First-principles data

HfO₂ on (001)-oriented Si, Hf atom (bonded to 7 O at 2.03 to 2.35 Å; 2.8 Å from the defect's centre; 3.1 Å into the amorphous HfO2 from the interface) at an O vacancy with added H (charge +1; 1.7 Å into the amorphous HfO2 from the interface) in a stack | HSE (remark: one small model of the interface; atoms move off their sites; the passivant doesn't stay bonded at the defect) | intrinsic-atomic-orbital (IAO) charge of Hf (ground state) 1.54 e
H/Si(110) at a coverage of one H on every top-layer Si atom, etch step (*Si)(*SiH)2Si(NH2) + H2O(g) → (*Si)(*SiH)Si(NH2)(OH) + *SiH2 (H2O breaking the Si-Si chain bond), 1.25 nm² supercell | transition-state theory on r2SCAN+rVV10 (remark: this method missed its lab check on barriers) | log10 of the rate of crossing the barrier in s⁻¹ (from the gas at 1 Torr, per free site, 25 °C) -28.3 | log10 of the rate of crossing the barrier in s⁻¹ (from the gas at 1 Torr, per free site, 250 °C) -15.4 | log10 of the rate of crossing the barrier in s⁻¹ (from the gas at 1 Torr, per free site, 600 °C) -8.4 | log10 of the rate constant of crossing the barrier in s⁻¹ (from the adsorbed state, 25 °C) -23.1 | log10 of the rate constant of crossing the barrier in s⁻¹ (from the adsorbed state, 250 °C) -8.7
aqueous HF–H₃O⁺ etching of the Si-O bond of SiF₂-O in the ring cluster SiF₂O(SiH₂O) (model of strained SiO₂), associative mechanism, 3 additional explicit waters, preformed etchant complex at 1 mol/L | ωB97M-V/SMD//B3LYP-D4 (remark: this method missed its lab check) | Gibbs energy of the reactant complex relative to the separated reactants (25 °C) 33.2 kJ/mol | Gibbs energy of the intermediate relative to the separated reactants (adduct, 25 °C) -36.7 kJ/mol | Gibbs energy of the product complex relative to the separated reactants (25 °C) -101.3 kJ/mol
(001)-oriented monoclinic ZrO₂ after surface hydroxylation (7.5 × 10¹⁴ OH/cm² in bridging sites), surface O atom (bonded to 2 Zr, and to Al of the adsorbate; 0.7 Å below the adsorbate-free surface's top heavy atom) beside the adsorbed product of the step O-H* + AlMe2(OiPr) → O-AlMe(OiPr)* + CH4, θ = 0.93 nm⁻² | PBEsol ΔSCF on r2SCAN+rVV10 geometries (remark: its lab check passed, but had no case like this; the product may have lower forms) | core-level O 1s binding energy (from the vacuum level of the adsorbate-free surface, calibrated to one measured line) 535.02 eV | core-level O 1s binding-energy shift (relative to the substrate's own line) -0.11 eV
monoclinic HfO2 in P21/c, Al on Hf's site next to Y on Hf's site, charge -1, spin 1/2, about C1 symmetry, nucleus: Al with 6 O at 1.85 to 2.16 Å, part of the defect, 1.88 Å from the atom with the most spin | PBEsol on HSE06 geometries (remark: this charge is never the stable one) | quadrupole coupling eQVzz/h of ²⁷Al -3.56 MHz | net spin on the atom (in its Voronoi cell) -0.004 electrons
a-In-Ga-O (cation ratio In:Ga = 1:2), O atom (bonded to 1 In and 3 Ga; 3.00 Å from the defect) at interstitial H (charge +1; as a hydroxyl; nearest metals Ga at 2.4 Å, In at 2.8 Å, Ga at 2.8 Å, In at 3.0 Å and Ga at 3.1 Å) | HSE06 on r2SCAN geometries (remark: such values missed their lab check; a learned potential made the glass) | quadrupole coupling C_Q of ¹⁷O 3.26 MHz
NO/graphene (one molecule, free-standing sheet, one C6 ring missing, 6 rim C replaced by O), in its physisorption well on the way out | r2SCAN+rVV10 | largest displacement of an atom of the sheet 0.00 Å | net spin moment 1 μB
gaseous SiBr2, name: dibromosilylene | binary-encounter-Bethe (BEB) theory on Hartree-Fock orbitals with an ωB97M-V threshold (remark: this method missed its lab check) | peak total electron-impact ionization cross section 11.2 Å²
ligand redistribution TaH₂Cl₃(g) + SiH₄(g) → TaH₃Cl₂(g) + SiH₃Cl(g) | r2SCAN-D4//ωB97X-D3(BJ) (remark: not checked against measurements) | activation enthalpy at 298 K (from separated reactants, singlet path) 78.4 kJ/mol
amorphous In-Ga oxide (In:Ga = 2:1), O atom (neighbours Ga at 1.84 Å (which has 4 O), Ga at 2.05 Å (5 O), In at 2.21 Å (6 O), In at 2.43 Å (6 O); 2.68 Å from the defect) at an O vacancy (charge 0; the missing O was bonded to 1 In and 2 Ga; nearest metals Ga at 1.5 Å, In at 2.1 Å, Ga at 2.1 Å, In at 3.0 Å and In at 3.5 Å), 1 eV broadening, energy scale calibrated to ZnO's measured peak | LAK with a full core hole on r2SCAN geometries (remark: such values missed their lab check; a learned potential made the glass) | onset of the O K-edge absorption (where the cross-section reaches 0.25 Mb) 532.20 eV | centroid of the O K-edge absorption (over 528 to 548 eV) 538.28 eV | peak energy of the O K-edge absorption (1st of 2 peaks) 534.2 eV | peak energy of the O K-edge absorption (2nd of 2 peaks) 540.7 eV
outward F diffusion at the mixed Si/Ti-terminated (131) surface of C54-TiSi₂, axes a < b < c, the most weakly bound atom of an adsorbed layer of 9.5 F atoms/nm² (7 per cell), with the others left on the surface, from its most stable site up to 2.15 Å deep to that on the surface | r2SCAN+rVV10 + harmonic transition-state theory on rescaled rev-vdW-DF2 geometries and vibrations (remark: not checked against measurements; metastable, as a structure with a displaced host atom lies over 1 eV lower; rough, as the saddle is mainly a motion of other atoms; the saddle leads to a state with another adatom moved) | log10 of the rate constant in s⁻¹ (200 °C) 11.9 | log10 of the rate constant in s⁻¹ (300 °C) 12.1 | log10 of the rate constant in s⁻¹ (400 °C) 12.2
titanium diffusing along a symmetric Σ3 (111)[1-10] tilt boundary in FCC aluminum | GGA-PBEsol (remark: the same calculation in r2SCAN missed its lab check) | migration barrier of the pair of substitutional Ti and a vacancy on Al sites (along [1-10]) 1.58 eV | migration barrier of the pair of substitutional Ti and a vacancy on Al sites (along [11-2]) 1.58 eV
product complex of the gas-phase abstraction Cu(dmap)2 + OH → Cu(CH3N(CH3)CH2C(CH3)O)(dmap) + H2O, singlet; dmap: 1-dimethylamino-2-propoxide | r2SCAN-D4//ωB97X-D3(BJ) (remark: not checked against measurements) | enthalpy at 298 K relative to the separated reactants -242.3 kJ/mol
the reaction SiH3CH3* → CH3* + SiH3* on Si-terminated NiSi2(111) precovered with 15.6 Ni per nm², 1.15 nm² cell | rev-vdW-DF2 (remark: not checked against measurements) | reaction energy (each species adsorbed separately) 0.25 eV
the second transition state in the aqueous cleavage of the Si-N bond of Si(NHSiH3)2(NH2)-NHSiH3 (a cluster model of silicon nitride) by OH⁻ with N(CH3)4⁺, 3 further explicit waters, etchant at 1 mol/L, its parts already together, associative path; at this point: H transfer | ωB97M-V/SMD//B3LYP-D4 | Si-N Wiberg bond order (bond to the leaving group) 0.45 | intrinsic atomic orbital charge on the central Si 1.69 e | intrinsic atomic orbital charge on the leaving N -1.03 e
a-Al₂O₃/β-Ga₂O₃(-201), O atom (bonded to 1 Al at 1.78 Å and 2 Ga at 1.85 to 2.02 Å; 1.9 Å from the defect's centre; 0.7 Å into the amorphous Al2O3 from the interface) at an O vacancy (charge +2; 0.8 Å into the β-Ga2O3 from the interface) in a stack | r2SCAN ΔSCF on HSE06 geometries (remark: atoms' shifts narrowly missed their lab check; one small model of the interface; the glass has partly ordered; includes a wider rearrangement of the stack) | core-level O 1s binding-energy shift (relative to the same atom without the defect) 0.58 eV
the reaction Cu(dmap)2* + H* → Cu(dmap)* + Hdmap* on Al-terminated θ-CuAl2(001), Hdmap: 1-dimethylamino-2-propanol, dmap: 1-dimethylamino-2-propoxide | r2SCAN+rVV10//rev-vdW-DF2 (remark: this method puts whole depositions too far uphill; a bond is so stretched that an adsorbate may be little more than its pieces) | reaction energy (each species adsorbed separately) 0.24 eV
3C-silicon carbide, point defect S_{C}, net charge +1, 1 unpaired e⁻, 1E20 defects/cc, free-carrier scattering omitted | r2SCAN + T-matrix and Boltzmann transport (remark: this method missed its lab check on dopants that give free carriers; the defect's scattering is probably a little low; leaves out scattering by the defect's spin or reorientation; sensitive to a small gap between the defect's levels) | mean phonon-defect scattering rate (2 THz) 0.084 ns⁻¹ | mean phonon-defect scattering rate (3 THz) 0.49 ns⁻¹ | mean phonon-defect scattering rate (4 THz) 2.0 ns⁻¹ | mean phonon-defect scattering rate (6 THz) 39 ns⁻¹ | mean phonon-defect scattering rate (8 THz) 150 ns⁻¹ | mean phonon-defect scattering rate (12 THz) 74 ns⁻¹
gas-phase ligand exchange Ti(N(CH3)2)2Cl2 + Si2H6 → TiH(N(CH3)2)Cl2 + CH3N(CH3)SiH2SiH3 | PBE0-D3(BJ)//ωB97X-D3(BJ) (remark: not checked against measurements; the saddle lies below the separated products) | activation enthalpy at 298 K (from separated reactants, singlet path) 40.7 kJ/mol
quartz (silica) in No. 154, S_{O}-F_{O} complex, total spin moment of 1 μB in the 0 charge state and 0 μB in the -1 charge state, with a metastable structure in the -1 charge state | r²SCAN (remark: one charge is never the lowest (negative U); one vibration describes it poorly; from an extrapolated curve; such barriers missed their lab check, and real ones can be far lower) | classical capture barrier from the configuration-coordinate curves (hole capture at charge -1) 1.17 eV
nonpolar layered hexagonal Al₀.₆₇Sc₀.₃₃N with its layers held flat and silicon substituting for 2.08% of the cations and carbon for 2.08% of the anions, unstressed, disorder represented by a single Al₃₁Sc₁₆SiCN₄₇ quasirandom cell | LDA (remark: not checked against measurements) | energy relative to the wurtzite phase 46.0 meV per formula unit
zinc-blende Si₀.₅Ge₀.₅, Vac_{Si}-Sb_{Si} complex, ordered alloy, total magnetic moment 0 μB for q = +1 and 1 μB for q = 0 | HSE06 + one-dimensional multiphonon theory (remark: the same atoms are lower as another defect; the spin is unsure; such values missed their lab check badly, and real capture can be far faster) | direct multiphonon capture cross-section at 300 K (hole capture at charge 0) 6.3e-15 cm² | direct multiphonon capture cross-section at 150 K (hole capture at charge 0) 1.5e-15 cm² | direct multiphonon capture cross-section at 450 K (hole capture at charge 0) 1.1e-14 cm² | direct multiphonon capture coefficient at 300 K (hole capture at charge 0) 1.1e-07 cm³/s | activation energy of the capture cross-section near 300 K (hole capture at charge 0) 0.04 eV
amorphous indium gallium zinc oxide with an atomic ratio of In:Ga:Zn = 3:1:1, In atom (bonded to 5 O at 2.11 to 2.26 Å), pristine structure from quench run 6 | LAK on r2SCAN geometries (remark: such values missed their lab check, which had only other elements; a learned potential made the glass) | quadrupole coupling C_Q of ¹¹⁵In 321 MHz
reaction Ni(tmeda)Cl2* → Ni(tmeda)Cl* + Cl* on Al/Ni-terminated NiAl(110) precovered with 7.3 CH3 per nm², 1.64 nm² cell, tmeda: tetramethylethylenediamine | optB88-vdW//rev-vdW-DF2 (remark: the same calculation in rev-vdW-DF2 missed its lab check on clean surfaces' barriers; any barrier to entering the layer is left out; only an estimate, as no saddle converged) | energy of the transition state relative to the gas-phase reactant -0.62 eV
HfO₂/SiO₂ on Si₀.₇₅Ge₀.₂₅(001) pseudomorphically strained to Si, Si dangling bond (backed by two Ge and one O) with added S (charge 0; spin moment 1 μB; 0.8 Å into the amorphous SiO2 from the Si0.75Ge0.25/SiO2 interface at the channel's lower face; nearest its centre are Si at 1.0 Å, S at 1.0 Å and O at 2.3 Å) in a stack | PBEsol on HSE06 geometries (remark: atoms' shifts narrowly missed their lab check; one small model of the interface; the alloy is an ordered stand-in) | initial-state O 1s binding-energy shift caused by the defect (one atom 4.4 Å from the defect's centre) -0.09 eV | initial-state Hf 4f binding-energy shift caused by the defect (one atom 4.5 Å from the defect's centre) 0.00 eV | initial-state O 1s binding-energy shift caused by the defect (one atom 4.5 Å from the defect's centre) -0.15 eV | initial-state O 1s binding-energy shift caused by the defect (one atom 4.8 Å from the defect's centre) -0.18 eV | initial-state Si 2p binding-energy shift caused by the defect (mean over 2 atoms 4.8 Å from the defect's centre) -0.07 eV
HCOOH(ads) → HCO(ads) + OH(ads) on Cl-covered Mo(321), initial Cl coverage 7.2 atoms nm⁻², 1.11 nm² surface supercell | harmonic transition-state theory on r2SCAN+rVV10//rev-vdW-DF2 (remark: the same calculation in rev-vdW-DF2 missed its lab check on clean surfaces' barriers; any barrier to entering the layer is left out) | log10 of the reaction probability per collision from the gas (300 °C, if the layer doesn't block it) 0.0
reactant-side complex (gas-phase ligand exchange, InH(CH₃)₂ + BH₃ → InH₂(CH₃) + BH₂CH₃), calculated as a singlet | r2SCAN-D4//ωB97X-D3(BJ) (remark: not checked against measurements) | enthalpy at 298 K relative to the separated reactants -157.0 kJ/mol
ordered AlSb₀.₁₂₅As₀.₈₇₅ in No. 216, point defect Nᵢ, alloy with an ordered atomic arrangement | DD-RSH-CAM (remark: a lower state may be missing; this method missed its lab check) | highest stable charge 1 e | lowest stable charge -3 e
α-Al2O3 in R-3c, interstitial Ru, charge 0, spin 1, about S6 symmetry, nucleus: Al with 6 O at 1.84 to 1.98 Å, 3.69 Å from the atom with the most spin, mean of 6 alike | HSE (remark: the ground state is unsure; the isotropic part lacks core polarization) | isotropic ²⁷Al hyperfine coupling a 3.26 MHz | axial ²⁷Al hyperfine coupling b (A∥ = a + 2b) 0.49 MHz
N replacing O near the interface of an amorphous Al₂O₃ layer on amorphous InGaZnO₄, depth in a-InGaZnO₄ = 6.5 Å, relative to interface 1 | r²SCAN (remark: one site in one model; one charge is only metastable; the glass itself may hold the carrier; includes a wider rearrangement of the stack; the same calculation in HSE06 missed its lab check) | transition level above valence band of amorphous InGaZnO4 (+4/+3) -0.45 eV
amorphous In-Ga-Zn oxide (In:Ga:Zn = 2:1:2), In atom (bonded to 5 O; to 6 O without the defect; 2.69 Å from the defect) at an O vacancy (charge +2; the missing O was bonded to 2 In, 1 Ga and 1 Zn; nearest metals Zn at 2.0 Å, Ga at 2.5 Å, In at 2.6 Å, In at 2.7 Å and Ga at 2.8 Å) | r²SCAN (remark: not checked against measurements; a learned potential made the glass; without the cell's charged background, about 0.2 eV higher per unit of positive charge; with the core hole its sign may differ) | initial-state In 1s binding-energy shift (relative to its element's mean in the defect-free film) -0.05 eV | initial-state In 1s binding-energy shift (relative to the same atom without the defect) 0.16 eV
gallium antimonide in No. 216, uniaxial strain ⊥ (100), zero transverse strain | GGA-PBEsol | true tensile stress (at 18% tensile strain) 10.5 GPa | true tensile stress (at 21% tensile strain) 11.3 GPa | true tensile stress (at 24% tensile strain) 11.9 GPa | true tensile stress (at 27% tensile strain) 12.4 GPa | true tensile stress (at 30% tensile strain) 12.6 GPa | true tensile stress (at 33% tensile strain) 12.8 GPa